amorphous indium zinc oxide with an atomic In:Zn ratio of 1:3, interstitial H (charge 0; as H on metal; nearest metals Zn at 1.7 Å, Zn at 2.1 Å, Zn at 2.5 Å, Zn at 2.8 Å and Zn at 3.1 Å) by DFT-r2SCAN (remark: not checked against measurements; a learned potential made the glass; the structure isn't a minimum in HSE06; this form is never the stable one in HSE06) → rms EPR linewidth ΔB_rms (whole pattern, In, Ga and H hyperfine structure) 14.3 mT, rms width of the whole ESR spectrum from In, Ga and H hyperfine coupling with the dominant nucleus omitted 3.2 mT, PR_spin (fraction of cell, ≈150 atoms) 0.056
a-TiO2 (4.1 OH/nm²), reaction [C2H5O]* + HfCl4 → Cl* + [C2H5O]HfCl3 at a full inhibitor layer of ethanol (bound by EtOH + OH* → C2H5O* + H2O; 4.1 per nm²), less one molecule per cell,, at a gas pressure of 10 Pa, in a 1.46 nm² simulation cell by transition-state theory on optB88-vdW//r2SCAN+rVV10 (remark: not checked against measurements; a higher saddle may lie on the way; in the adsorbed product the ligand only bridges to the surface; no saddle was found; one patch of a glass that a learned potential made; the product can fall back, so it assumes a further step that takes 1 s; the products lie above the transition state; with estimated vibrations) → log10 of the net turnover frequency in s⁻¹ at 150 °C, neglecting competing reactions -2.0, log10 of the net turnover frequency in s⁻¹ at 250 °C, neglecting competing reactions 1.2, log10 of the net turnover frequency in s⁻¹ at 350 °C, neglecting competing reactions 3.8
free-standing (001) slab of polar orthorhombic (Pca21) HfO2 with 6 cation layers, polar axis c, 1×2 cell, with 2 × (OH⁻ added on the positive face and H⁺ added on the negative face), doped with 1 Nb for Hf and 1 N for O per 52 Å² cell, dopants in the outermost cation layer at the polarization's negative face by r2SCAN+rVV10 (remark: this method missed its lab check) → segregation energy from the film's middle (negative if favorable) -1.147 eV per Nb
Co substituting for Ru at the Σ5 (310)[001] symmetric tilt grain boundary in CsCl-type RuAl, most stable site, one solute atom per 0.84 nm² by DFT-r2SCAN → shortest Co-Al distance from the solute 2.38 angstrom, shortest Co-Ru distance from the solute 2.50 angstrom, net atomic charge of the Co solute (Bader) -0.23 e, Hirshfeld magnetic moment of the cobalt solute 1.87 Bohr magnetons, site volume of the Co solute from Voronoi tessellation 15.5 Å3
SiI2 adsorbed on the Co/Si termination of CoSi(100) by detailed balance with unit sticking on RPBE//rev-vdW-DF2 (remark: the same calculation in rev-vdW-DF2 missed its lab check on binding energies; some starts fell apart, so it may be short-lived) → log₁₀ of the desorption rate coefficient in s⁻¹ at 200 °C -7.3, log₁₀ of the desorption rate coefficient in s⁻¹ at 300 °C -3.0, log₁₀ of the desorption rate coefficient in s⁻¹ at 400 °C -0.1
(La, Na) co-doped Ruddlesden-Popper Sr3Ti2O7 (1 La and 1 Na on Sr sites per 2 formula units), lowest arrangement found, stress-free, space group P1, the ideal Ruddlesden-Popper cell's axes a ≤ b by PBEsol on r2SCAN+rVV10 geometries (remark: not checked against measurements) → average oxygen Born charge along a -3.00 e, average Born effective charge of O along the b axis -3.01 e, mean Born effective charge Z*cc of O -2.67 e
AlH3* → AlH2* + H* on Al/Co-terminated CoAl(110) by r2SCAN+rVV10//rev-vdW-DF2 (remark: this method puts whole depositions too far uphill; the slab's lower magnetic state isn't used) → reaction energy with each species adsorbed separately -0.15 eV
process MoF5(g) + e⁻ → MoF4(g) + F⁺(g) + 2e⁻ by r2SCAN-D4//ωB97X-D3(BJ) (remark: not checked against measurements) → 0 K thermochemical limit for the reaction 21.87 eV
CH2OH* dissociation to HCHO* + H* on Si-terminated PtSi(011) (cell axes ordered b < a < c) by harmonic transition-state theory on r2SCAN+rVV10//rev-vdW-DF2 (remark: the same calculation in rev-vdW-DF2 missed its lab check on barriers) → log10 of the rate constant of the forward reaction in s⁻¹ at 200 °C 4.0, log10 of the rate constant of the forward reaction in s⁻¹ at 300 °C 5.3, log10 of the rate constant of the forward reaction in s⁻¹ at 400 °C 6.2, common logarithm of the rate constant of the back reaction in s⁻¹ per site, at 300 °C and unit coverages -3.5
amorphous 4:2:3 indium-gallium-zinc oxide, H atom (of a hydroxyl; nearest O at 1.022 and 1.54 Å; its O has Ga at 1.95 Å (which has 3 O), Zn at 2.26 Å (4 O), In at 2.35 Å (5 O)) at interstitial H (charge -1; as a hydroxyl; nearest metals Zn at 2.3 Å, Ga at 2.3 Å, Zn at 2.6 Å, Zn at 2.7 Å and In at 2.7 Å) by HSE06 on r2SCAN geometries (remark: such values missed their lab check, which had only other elements; a learned potential made the glass; metals trap two of the electrons, and in HSE06 such forms are almost never as stable as charge +1) → electric quadrupole coupling constant C_Q of the ²H nucleus 0.148 MHz, asymmetry parameter of the nuclear quadrupole interaction 0.04
gaseous Ge(NCO)4, name: tetrakis(isocyanato)germane by ωB97M-V//ωB97X-D3(BJ) → root-mean-square (RMS) radius of the orbital occupied by the extra electron in the geometry-optimized anion 2.2 angstrom
a Si dangling bond (backed by three O) near the interface of SiO2 on Si(001) (model 3), 3.6 Å into the amorphous SiO2 from interface 2, total charge 0, reaction: Si-H + H′2 → Si-H′ + HH′ by r2SCAN+rVV10 (remark: one path at one site in one model; the same calculation in HSE06 missed its lab check) → energy of the reaction's starting structure, taking the isolated uncharged passivated site plus H2 in vacuum as zero 0.18 eV, transition-state energy ETS referenced to the isolated neutral passivated dangling bond and H2(g) 2.53 eV, final-state energy minus the summed energies of the separate neutral passivated site and gas-phase H2 molecule -0.09 eV
amorphous Ta2O5 with 4.7 OH per nm², (dimethylamino)trimethylsilane adsorbed, 1.27 nm² cell, gas at 10 Pa by transition-state theory on optB88-vdW//r2SCAN+rVV10 (remark: not checked against measurements; one patch of a glass that a learned potential made; the slab has a lower form) → log10 of the equilibrium fractional coverage by the intact molecule at 250 °C, ignoring reactions -3.6
amorphous indium gallium oxide with an atomic In:Ga ratio of 1:2, Ga atom (bonded to 4 O; 2.19 Å from the defect) at an O vacancy (charge +2; the missing O was bonded to 1 In and 2 Ga; nearest metals Ga at 1.8 Å, Ga at 2.2 Å, In at 2.7 Å, Ga at 3.5 Å and Ga at 3.5 Å) by LAK on r2SCAN geometries (remark: such values missed their lab check; a learned potential made the glass; includes a lasting rearrangement of the glass) → ⁷¹Ga quadrupole coupling C_Q (eQV_zz/h) 22.1 MHz
reaction AlH(Cp)* → AlH* + (Cp)* on Al-terminated θ-CuAl2(001) by harmonic transition-state theory on r2SCAN+rVV10//rev-vdW-DF2 (remark: the same calculation in rev-vdW-DF2 missed its lab check on barriers) → log10 of the rate constant of the forward reaction in s⁻¹ at 200 °C 8.6, log10 of the rate constant of the forward reaction in s⁻¹ at 300 °C 9.2, log10 of the rate constant of the forward reaction in s⁻¹ at 400 °C 9.7, common logarithm of the rate constant of the back reaction in s⁻¹ per site, at 300 °C and unit coverages 8.7
the reaction CCHCH2CCCHCHC* + O* → CCHCHCCCH2CC* + OH* on Ir(211) by RPBE//rev-vdW-DF2 → Ea relative to separately adsorbed reactants 2.05 eV
aqueous etch step in which HF breaks the Si-O bond of the Sn-silicate cluster Si(OH)3-OSn(OH)3, microsolvated by 3 extra waters, 1 mol/L etchant, associative route by LC-ωPBE-D3(BJ)/SMD//B3LYP-D4 (remark: this method missed its lab check; includes the metal's uptake of water; the metal may hold too few waters; forms with a further bridge, which can be much lower, were left out) → complexation free energy at 25 °C (reactant complex minus separated reactants) -40.7 kJ/mol, activation free energy from the separated reactants to the first transition state (Si–F bond formation) at 25 °C 23.1 kJ/mol, free energy of the adduct intermediate relative to the isolated reactants at 25 °C -31.8 kJ/mol, Gibbs free energy of TS2 (Si–O bond cleavage) relative to the separated reactants at 25 °C -11.1 kJ/mol, free energy of the product complex with respect to the isolated reactants at 25 °C -27.4 kJ/mol
CH2CH(a) → CH2C(a) + H(a) on the Si-terminated (10-12) face of TaSi2 by rev-vdW-DF2 (remark: this method missed its lab check) → transition-state energy relative to the adsorbed reactant 0.77 eV
electron-induced dipolar dissociation of gaseous NiI(NH2) into I⁻ and Ni(NH2)⁺ by PBE0-D3(BJ)//ωB97X-D3(BJ) (remark: not checked against measurements) → 0 K thermochemical limit for the reaction 7.64 eV
amorphous Si3N4 surface with 4.3 NH2 nm⁻² and 4.3 NH nm⁻², reaction Ru(tmm)(CO)3 → Ru(tmm)(CO)2* + CO (Ru(tmm)(CO)3 = tricarbonyl(trimethylenemethane)ruthenium) at a full inhibitor layer of dichlorodimethylsilane (bound by SiMe2Cl2 + H* → SiC2H6Cl* + HCl; 2.6 per nm²), less one molecule per cell,, at a gas pressure of 10 Pa, in a 1.16 nm² simulation cell by transition-state theory on r2SCAN+rVV10 (remark: not checked against measurements; an unconfirmed saddle; its edge-sharing tetrahedra may be unusually reactive; one patch of a glass that a learned potential made; the slab has a lower form; with estimated vibrations) → log10 of the net turnover frequency in s⁻¹ at 150 °C, neglecting competing reactions -16.1, log10 of the net turnover frequency in s⁻¹ at 250 °C, neglecting competing reactions -13.1, log10 of the net turnover frequency in s⁻¹ at 350 °C, neglecting competing reactions -11.0
Cu 3-mer on Si(111) with a complete CH3 termination of one CH3 on every top Si atom, most stable three-dimensional or standing geometry by r2SCAN+rVV10 (remark: may include a change of the surface itself) → shortest Cu-Cu distance in the cluster 2.27 angstrom, nearest-neighbor distance to a surface H atom 1.88 angstrom, total Bader charge of the cluster 0.00 e, cluster-projected net spin moment, Hirshfeld scheme 0.9 Bohr magnetons, adhesion energy relative to the free cluster frozen in its supported geometry (positive = bound) 1.01 eV
gaseous EtOH⁺, doublet, cation of: ethanol by ωB97X-D3(BJ) → sum of Hirshfeld atomic charges in the CH3 group 0.35 e, sum of Hirshfeld atomic charges in the CH2 group 0.36 e, sum of Hirshfeld atomic charges in the OH group 0.29 e, unpaired spin population on the CH3 group from Hirshfeld analysis 0.35, unpaired spin population on the CH2 group from Hirshfeld analysis 0.24, unpaired spin population on the OH group from Hirshfeld analysis 0.41
cubic Y2O3 [Ia-3], vacancy of Y, charge -2, spin 1/2, on the Y site with 6 O at a mean 2.28 Å, about C1 symmetry, nucleus: O with 3 Y at 2.29 to 2.41 Å, with the most spin by DFT-HSE06 (remark: this charge is never the stable one) → p-projected spin magnetization within the atom's PAW sphere 0.687 electrons
Si0.5Ge0.5(100)(2×1) with two H per dimer (one on each atom), etch step (*Si)SiH3 + *Ge-H → *Si + *Ge + SiH4(g) (SiH4 leaving, with a neighbour's H; once the site has reacted with 2 H2), initial-state bond distances at the Si site: 1.48, 1.48 and 1.49 Å to H, 2.35 Å to another Si, with the 2.35 Å bond breaking, surface cell of 1.22 nm² by r2SCAN+rVV10 (remark: this method missed its lab check on barriers; may include the relief of strain in an etched pit; one random arrangement of the alloy) → E(TS) − E(adsorbed products) 0.56 eV
gaseous MoCl5, 10 Pa in 100 Pa of N2 by CCSD(T)//PBE0-D3(BJ) (remark: not checked against measurements; a ground state's spin is unsure) → log10 of the fraction of formula units in monomeric form at equilibrium at 100 °C 0.0, log10 of the fraction of formula units in monomeric form at equilibrium at 200 °C 0.0, log10 of the fraction of formula units in monomeric form at equilibrium at 300 °C 0.0, log10 of the fraction of formula units in monomeric form at equilibrium at 400 °C 0.0
clean (0001) surface of cobalt, HfCl4 adsorbed on a full inhibitor layer of (dimethylamino)trimethylsilane (bound by SiMe3(NMe2) → SiC5H14N* + ½ H2; 2.0 per nm²), less one molecule per cell,, cell footprint 1.47 nm² by r2SCAN+rVV10 (remark: not checked against measurements) → molecular adsorption energy, E(surface + molecule) − E(surface) − E(molecule) -2.53 eV
extra H atom at an interstitial site near the amorphous HfO2/amorphous In2O3 interface, d = 0.9 Å from interface 2 into a-HfO2, bonding: 1 O (q = +1), 2 In (q = -1) by DFT-r2SCAN (remark: one site in one model; one charge is only metastable; not converged with the cell's size; the same calculation in HSE06 missed its lab check) → thermodynamic charge-state transition energy (+1/-1) measured from the valence band top of amorphous In2O3 3.06 eV
gas-phase reaction Ru(C6H6)(chd) + Si(O)(OSiH3)3 → Ru(cyclo[CH2CHCHCHCHCH])(C6H6) + Si(OH)(OSiH3)3, second reactant: a molecular model of a non-bridging oxygen, which is an Si-O radical; surface modeled: silica; chd: 1,3-cyclohexadiene by ωB97X-D3(BJ) → Hirshfeld charge of Ru in the first product 0.29 e, new O–H bond length in the second product 0.96 angstrom, O-H Mayer BO (bond formed, product 2) 0.93, reaction-site O charge in product 2 (Hirshfeld partitioning) -0.31 e
otherwise uncovered (10-10) surface of AlN, reaction Cl* + H* → HCl(g) (recombinative desorption) at two bonded surface atoms (Al-Cl and N-H), cell cross-section 1.23 nm² parallel to the surface by RPBE//r2SCAN+rVV10 (remark: r2SCAN+rVV10 missed its lab check on barriers; no saddle was found) → activation energy 2.89 eV
gaseous Si(NEt2), name: (diethylamido)silicon by B2GP-PLYP-D3(BJ)//ωB97X-D3(BJ) (remark: not checked against measurements; a ground state's spin is unsure; more diffuse functions might bind the anion more) → EA_adiab 0.08 eV, anion vertical detachment energy 0.14 eV
melt-quenched amorphous InGaZnO4 (quench rate 270 K/ps), O atom (bonded to 3 In and 1 Ga; 2.62 Å from the defect) at an O vacancy holding one H (charge +1; as H on metal; the missing O was bonded to 2 In and 2 Zn; nearest metals In at 1.9 Å, In at 2.4 Å, Zn at 2.8 Å, Zn at 2.8 Å and Zn at 3.0 Å) by LAK on r2SCAN geometries (remark: such values missed their lab check; a learned potential made the glass; the sign means little, as η is near 1) → ¹⁷O quadrupolar coupling constant C_Q -2.46 MHz
Ta dopant at a twin boundary on the (21-31) plane of hcp ruthenium, on Ru sites, solute coverage 3.21 atoms/nm² by LAK + Landauer transport (remark: the same calculation in r2SCAN missed its lab check on pure metals' clean boundaries; may not be converged) → excess specific resistance relative to the clean boundary 0.13 fΩ m², area-specific resistance 0.908 fΩ m², average electron reflection coefficient 58.0 %, Landauer conductance divided by cross-sectional area 0.6381 ×10¹⁵ S/m²